Computed values

Crystal, System, Functional, Remark, Relative phase energy E − E(rutile) [meV per formula unit]
α-PbO2-type TiO2 with 4 Mg for Ti and 8 Sb for Ti in 12 formula units, "lowest arrangement found, stress-free", HSE06 on r²SCAN+rVV10 geometries, the same calculation in r2SCAN+rVV10 missed its lab check; these methods wrongly put other TiO2 phases below rutile; the α-PbO2-type cell's phonons weren't tested, 185.0
anatase TiO2 with 1 In for Ti and 1 interstitial Li in 16 formula units, "lowest arrangement found, stress-free", HSE06 on r²SCAN+rVV10 geometries, the same calculation in r2SCAN+rVV10 missed its lab check; the rutile cell can't hold a distortion that may lower it; these methods wrongly put other TiO2 phases below rutile, -89.4